Q: What does rVV10 give for Pb₃Bi(PO₄)₃ (Cc, #9)?
A: The E_form is -2.01 eV atom⁻¹.

Q: What does revPBE give for Ru₂Ge₃ (P4̄c2, #116)?
A: The E_form is -0.32 eV atom⁻¹.

Experimentally, Mn3O4 (I41/amd) has a formation enthalpy of -1387 kJ/mol, or -2.053 eV/atom (298 K, nonstoichiometric compound).
Q: What does r²SCAN give for hausmannite (Mn₃O₄)?
A: The E_form is -2.08 eV atom⁻¹.

Task: estimate the GGA-PBE result for Mn₂Al₃Si₃O₁₁(OH)₃ (P2₁/m, #11).
Answer: E_form -2.29 eV atom⁻¹

Task: estimate the BEEF-vdW result for KGaSnSe₄ (I222, #23).
Answer: E_form -0.73 eV atom⁻¹

Q: What does HSE give for KYbSiS₄ (P2₁, #4)?
A: The E_form is -1.44 eV atom⁻¹.

When ZnMoO4 (P-1) is measured, the formation enthalpy is -1139.7 kJ/mol.
Task: estimate the HSE result for α-ZnMoO₄.
Answer: E_form -1.84 eV atom⁻¹

Task: estimate the r²SCAN+rVV10 result for BaGa4Se7 (Pc).
Answer: E_form -1.03 eV atom⁻¹

Q: What does GGA-PBEsol give for Pb₄Ga₄GeS₁₂ (P4̄2₁c, #114)?
A: The E_form is -0.61 eV atom⁻¹.

Q: What does revPBE give for Cs₂PdSe₈ (I4₁/acd, #142)?
A: The E_form is -0.49 eV atom⁻¹.

Q: What does r²SCAN+rVV10 give for Nb5Ge3 (I4/mcm)?
A: The E_form is -0.57 eV atom⁻¹.

Task: estimate the LAK result for Fe2B2O5 (P-1).
Answer: E_form -2.06 eV atom⁻¹

Q: What does PBE0 give for PbAlO(BO₃) (Pnma, #62)?
A: The E_form is -2.40 eV atom⁻¹.

Task: estimate the r²SCAN result for wakefieldite (YVO₄).
Answer: E_form -3.30 eV atom⁻¹

Q: What does rev-vdW-DF2 give for Li₂Pd₃B (P4₃32, #212)?
A: The E_form is -0.45 eV atom⁻¹.

Task: estimate the HSE result for Bi7O5F11 (C2) (remark: it relaxed far from the starting structure).
Answer: E_form -2.03 eV atom⁻¹